DFT results

When Au4 Ba3 P2 (space group C2/m, No. 12) is calculated with r2SCAN+rVV10, the mean ε2 over 800–2500 nm (interband only, no Drude term) is 5.9.